Simulation summary

formula; space group; system; functional; remark; Sn 3d XPS chemical shift vs. Sn on the In site (q = +1) [eV]
cubic indium monophosphide; F4̄3m; O(P)–Sn(In) center, charge 0, atom: Sn with 3 P at 2.61 Å and 1 O at 3.09 Å, part of the defect; PBEsol ΔSCF on r²SCAN geometries; "such values missed their lab check, which had only other elements; one k-point can split like atoms by about 0.3 eV"; -1.11